* Ti3SnO8 (space group P2, no. 3), substitutional sulfur impurity at the oxygen site (SO) (site 2 of 4), site fraction 1/16: MACE-MPA-0 (machine-learned potential) ΔE_sub 4.28 eV